First-principles data

[r²SCAN] Al2Y [Fd-3m, No. 227], O_i-Va_Al pair (remark: not checked against measurements): ΔEf relative to the most stable O site (Al-rich limit set by E_f = 0 for a native defect) = 2.09 eV, ΔEf relative to the most stable O site (Y-rich limit set by E_f = 0 for a native defect) = 0.74 eV, E_f − E_f,min for O sites at mid-range chemical potentials = 1.41 eV
[PBEsol] Ti5Si3 [P63/mcm], interstitial O next to a vacancy of Ti, vacancy on the 4d Ti site (remark: not checked against measurements; a lower pair with a displaced host atom isn't counted; only metastable, as the same atoms are lower as a pair): ΔEf relative to the most stable O site (Ti-rich limit set by E_f = 0 for a native defect) = 6.52 eV, ΔEf relative to the most stable O site (Si-rich limit set by E_f = 0 for a native defect) = 5.10 eV, E_f − E_f,min for O sites at mid-range chemical potentials = 5.81 eV
[RPBE] Al3Ni [Pnma, No. 62], O_i-Va_Al pair, Al vacancy at Wyckoff 4c (remark: not checked against measurements; a lower pair with a displaced host atom isn't counted): ΔEf relative to the most stable O site (Al-rich limit set by E_f = 0 for a native defect) = 2.18 eV, ΔEf relative to the most stable O site (Ni-rich limit set by E_f = 0 for a native defect) = 0.83 eV, E_f − E_f,min for O sites at mid-range chemical potentials = 1.11 eV